Computed values

1. LaCoSi (P4/nmm): PBEsol+SOC N(E) within ~0.2 eV of EF 0.513 states/eV per atom, maximum site-projected spin moment 0.368 μ_B, largest absolute orbital contribution to an atom's magnetic moment 0.012 μ_B